Task: estimate the GLLB-SC result for Cu3K3As2 [R-3m] (biaxial ε_∥ = -1.5%, (0001) plane).
Answer: hole conductivity effective mass (directional harmonic mean) 1.005 mₑ

Q: What does LDA give for CoNi3Si4 [R3] (+6.75% shear strain between [0001] and [11-20])?
A: The electronic density of states near the Fermi level (within about 0.2 eV) is 0.284 states/eV per atom, the ΔE vs. the undeformed cell is 12.42 meV/atom and the shear stress is 5.312 GPa.

Q: What does HSE06@PBE give for ilmenite-type LiAsO3 [R-3] (+1.6% biaxial strain in the (0001) plane)?
A: The computed minimum direct band gap is 5.186 eV.

Q: What does PBE give for Zr2GeSiO8 [I-4] (biaxial ε_∥ = +3%, (110) plane)?
A: The average volume per atom is 10.8 Å^3/atom.